We ran HSE06 on Al8PAs5Sb2 (R3m) (+0.5% biaxial strain in the (11-20) plane) and found that its calculated energy band gap is 1.10 eV.
We ran HSE12s on magnesium boron nitride (P4/mmm) (+0.5% uniaxial strain along [001]) and found that its calculated smallest direct gap is 1.678 eV.
We ran r2SCAN on Ta2AuAl (I4/mmm) and found that its formation energy per atom is -0.26 eV/atom.
We ran SevenNet-0 (machine-learned potential) on Mn2Cu9Sb (P4/mmm) and found that its mean atomic volume is 13.2 Å³/atom.